- Rb2CdF2I2 (I4/mmm): r²SCAN static dielectric constant ε$_{0}$ 7.5
- Ba6Se3TeS2 (C2/m), -3% biaxial strain in the (001) plane: r²SCAN+D4 static dielectric constant ε$_{0}$ 12.6